First-principles data

compound	symmetry	system	functional	remark	result
Hf4O	#15	W-for-Hf substitution (W_Hf) (14-fold site), 1/24 substitution	DFT-HSE06	-	mean density of states in a window of roughly ±0.4 eV centred on EF 0.428 states/eV per atom
Hf4Ta2Al3C3	C2/c	neutral C vacancy (site 1 of 2), 24-atom cell	DFT-PBEsol	-	mean density of states in a window of roughly ±0.4 eV centred on EF 0.469 states/eV per atom
CrV5(100) slab	#65	d_slab = 8.3 Å	DFT (LDA)	-	work function Φ 4.93 eV
Ge9Sn7	#156	neutral Ge vacancy (V_Ge) (site 9 of 9), 48-atom cell, Ge-rich growth conditions	MACE-MPA-0 (machine-learned potential)	-	defect formation energy 1.17 eV
AgO4S(100) slab	#82	d_slab = 5.9 Å	DFT-r2SCAN	-	work function Φ 7.53 eV
In9Ga3SbSe11	Cm	close pair	r2SCAN+D4	doubtful: the reference from which the result counts may be unsound	E(pair) − E(isolated defects) -0.296 eV
AgCo2Cu(100) slab	#139	d_slab = 7.1 Å	DFT-r2SCAN	-	mean density of states in a window of roughly ±0.2 eV centred on EF 0.580 states/eV per atom; spin polarisation of the electronic states near the Fermi level -58.49 %; largest atomic spin magnetic moment 2.048 Bohr magnetons
Hf4IrZn3	#47	neutral Hf vacancy (V_Hf) (next to 8 Zn), relative to the pure elements, supercell of 32 atoms	DFT-PBEsol	-	defect formation energy 1.34 eV
Co2PdPt(100) slab	#129	d_slab = 6.6 Å	GAM	-	net magnetic moment μ 1.19 μ_B/atom
Ge3Ni2Zr2(010) slab	#63	d_slab = 8.5 Å	DFT-PBEsol	-	mean density of states in a window of roughly ±0.2 eV centred on EF 0.709 states/eV per atom
As3Sr2Zn2	#12	-	r2SCANh	-	computed largest eigenvalue gap in the neighborhood of the Fermi level 0.781 eV; computed HOMO-LUMO energy gap ΔEHL 0.781 eV
AsNiSb	#31	-	DFT-HSE06	-	mean density of states in a window of roughly ±0.2 eV centred on EF 0.321 states/eV per atom
RhAu2Bi4	C2/m	neutral Bi-on-Rh antisite, 28-atom cell	optB88-vdW	-	mean density of states in a window of roughly ±0.4 eV centred on EF 0.481 states/eV per atom
CLa6O5(010) slab	#12	d_slab = 16.4 Å	DFT-r2SCAN	-	mean density of states in a window of roughly ±0.2 eV centred on EF 0.480 states/eV per atom
Au4GaGe3La2	#21	Sn-for-Ge substitution (Sn_Ge) (4-fold site), 1/9 substitution	DFT-HSE06	-	ΔE_sub -0.09 eV
InSnTe	-	Ga-for-Sn substitution (Ga_Sn) in a sheet, 1/8 substitution	DFT-r2SCAN	-	lattice constant a 4.410 Å; vertical height h between the lowest and highest atoms 9.333 Å; average distance from the dopant site to its 4 nearest neighbors 2.638 Å; ΔA_atom/A_atom -2.881 %
HfI2Se2	#2	-	HSE06+D3	-	calculated density 5.996 g cm⁻³; ⟨dNN⟩ 2.637 Å; lattice constant a 7.259 Å; b 7.289 Å; lattice parameter c 7.958 Å; average distance between Hf and its 9 nearest neighbours 2.908 Å
LiBa2Sr2Bi3O12	Fmmm	-	DFT-PBEsol	doubtful: the cell and its end members may not have kept one structure	energy of mixing ΔE_mix (reference states: LiBa4Bi3O12 and LiSr4Bi3O12, both in space group Im-3m) 0.495 meV per atom
Ti2Al3	-	(100) film, about 8 Å thick ({110} on the underlying cubic axes), with Mg for the outermost Al	HISS	-	mean density of states in a window of roughly ±0.2 eV centred on EF 0.656 states/eV per atom
MnTa2W(110) slab	#123	d_slab = 4.4 Å	TASK	-	mean density of states in a window of roughly ±0.2 eV centred on EF 0.729 states/eV per atom; spin polarisation of the electronic states near the Fermi level -42.57 %; largest atomic spin magnetic moment 3.258 Bohr magnetons
O6Ta2V(11-20) slab	#162	d_slab = 7.7 Å	DFT-r2SCAN	-	work function Φ 4.50 eV
LaO7Si2Y	#5	-	DFT-PBEsol	-	Voigt–Reuss–Hill shear modulus 45.57 GPa; Young's modulus (Voigt–Reuss–Hill average) 122.2 GPa; highest Gamma-point phonon wavenumber of the calculated cell 993.7 cm⁻¹; Hill-averaged Poisson ratio 0.341; vL (polycrystal) 6.557 km s⁻¹; polycrystalline transverse sound velocity 3.225 km s⁻¹
La2Sc	R32	(10-10) surface, 5.3 Å film	HSE12s+SOC	doubtful: it includes the strain energy of another functional's geometry	surface energy σ 0.83 J m-2
BiInMg	#216	neutral interstitial Bi (Bi_i), relative to the pure elements, supercell of 24 atoms	AM05	doubtful: it includes the strain energy of another functional's geometry	defect formation energy 1.19 eV
Au2Cu3Zn3	#47	-	DFT-PBEsol	-	mean density of states in a window of roughly ±0.4 eV centred on EF 0.283 states/eV per atom
GaNi6Ta	#123	-	DFT-PBEsol	-	cell volume per atom 11.4 Å³/atom
TeSe	P212121	(010) surface, 13.1 Å film	DFT-PBEsol	-	work function Φ 4.92 eV
beta-HgS	F-43m	Cl substituting for S, 1 in 16	DFT-PBEsol	doubtful	ΔE_sub -0.33 eV
Mg6PtGa2	P31m	Sn substituting for Mg (13-fold site), 1 in 36	optPBE-vdW	doubtful: it includes the strain energy of another functional's geometry	ΔE_sub 0.23 eV
21R-CSi	-	Na-for-Si substitution (Na_Si) (site 6 of 7), 3.57% Na doping	mTASK	-	net μ_spin per cell 1.008 Bohr magnetons; largest atomic spin magnetic moment 0.292 Bohr magnetons
AgCuY(110) slab	#107	d_slab = 5.0 Å	DFT-HSE06	-	computed band-gap energy 0.00 eV
super-Cmcm InSb	-	Ge-for-Sb substitution (Ge_Sb) (6-fold site), 1/12 substitution	DFT-r2SCAN	doubtful: this method may have relaxed the cell to another structure than the given one	mean density of states in a window of roughly ±0.4 eV centred on EF 0.379 states/eV per atom